First-principles data

(10-10) MgCaO2 surface (No. 166), thickness t = 5.5 Å
functional: PBE+D3(BJ)
ionization potential: 4.45 eV

(110) TiMoSi4 surface (No. 22), thickness t = 4.0 Å
functional: DFT-PBEsol
average nearest-neighbor distance: 2.534 Å
film thickness t from the outermost nuclear positions: 2.319 Å
shortest interatomic distance: 2.490 Å

LiGaSiO4 (No. 12), neutral Va_{Li} center, 28 atoms per supercell, pure elements as reference
functional: MACE-MPA-0 (machine-learned potential)
ΔEf: 4.08 eV

(11-20) WC-type tantalum nitride surface, thickness t = 10.3 Å
functional: r²SCAN+SOC
DOS near EF (about ±0.2 eV): 0.399 states/eV per atom

LaMn2Ge2 (I4/mmm), (101) surface, 7.5 Å film
functional: DFT-PBEsol
theoretical energy gap: 0.00 eV

rhombohedral bismuth selenide (No. 166), free-standing 2D crystal, 2-layer-thick film
functional: r²SCAN+D3(BJ)
ionization potential: 5.87 eV

(11-20) ZnHgSTe surface (No. 156), thickness t = 8.6 Å
functional: DFT (r2SCAN)
ionization potential: 5.78 eV

(11-20) Al3NPAs surface (No. 156), thickness t = 3.7 Å
functional: HSEsol
theoretical energy gap: 2.42 eV